First-principles data

Q: What does PBEsol give for a thin film exposing the (010) face of GaAl₂P₃ (about 12 Å thick ({110} on the underlying cubic axes), with As for the outermost P)?
A: The VBM depth below vacuum is 5.28 eV.

Q: What does PBE give for the (010) surface plane of YScInN₃ (No. 44) (4.7 Å film)?
A: The VBM depth below vacuum is 3.84 eV.

Task: estimate the PBE result for the (11-20) surface plane of CuPt-ordered Ga₂AsSb (4.2 Å film).
Answer: VBM depth below vacuum 4.84 eV

Q: What does HSE06@PBE give for the (100) surface plane of tetragonal hafnium dioxide (14.4 Å film)?
A: The VBM depth below vacuum is 6.97 eV.

Task: estimate the PBE result for the (001) surface plane of InI (indium monoiodide) (No. 63) (11.7 Å film).
Answer: VBM depth below vacuum 5.28 eV

Q: What does r2SCAN+rVV10 give for an isolated sheet of Sn₂SSe (No. 38) (1 layer) (remark: doubtful)?
A: The VBM depth below vacuum is 4.56 eV.

Task: estimate the PBE+D3(BJ) result for a sheet of In2SeS (P-3m1) (3 layers) (remark: doubtful).
Answer: VBM depth below vacuum 5.64 eV

Task: estimate the PBEsol result for the (001) surface plane of tetragonal sodium tetrahydridoborate (No. 137) (8.7 Å film).
Answer: VBM depth below vacuum 6.73 eV

Q: What does PBE give for the (11-20) surface plane of alpha-lithium metaaluminate (No. 166) (8.4 Å film)?
A: The VBM depth below vacuum is 5.86 eV.

Task: estimate the LDA result for the (10-10) surface plane of w-aluminium nitride (10.8 Å film).
Answer: VBM depth below vacuum 5.93 eV
Measurements on AlN (P63mc) find an ionisation energy of 9.5 eV (air-exposed epitaxial film, unchanged after sputter and anneal, synchrotron ARUPS).

Task: estimate the HSE06@PBE result for the (100) surface plane of Ga₃Al₂P₄As (No. 44) (7.9 Å film).
Answer: VBM depth below vacuum 5.88 eV

Q: What does HSEsol give for a (110) film of ScInN2 (about 9 Å thick ({100} on the underlying cubic axes))?
A: The VBM depth below vacuum is 4.29 eV.